[HSE06 hybrid DFT] BeZn3Te4 (No. 215): calculated direct gap E_g^dir = 2.73 eV, calculated energy gap including spin-orbit interaction = 2.42 eV
[HSE06 hybrid DFT] Rb2Ca(TeO3)2 (R-3m): calculated direct gap E_g^dir = 5.00 eV
[HSE06 hybrid DFT] AlIn2PS3 (No. 8): calculated direct gap E_g^dir = 2.03 eV, calculated energy gap including spin-orbit interaction = 1.84 eV
[HSE06 hybrid DFT] Mg3HgTe4 (P-43m): calculated direct gap E_g^dir = 1.99 eV, calculated energy gap including spin-orbit interaction = 1.70 eV